Computed values

Task: estimate the r2SCAN result for In₄P₃N (P4̄3m).
Answer: polycrystalline transverse sound velocity 2.638 km s⁻¹ and θD from the mean sound velocity 309.3 K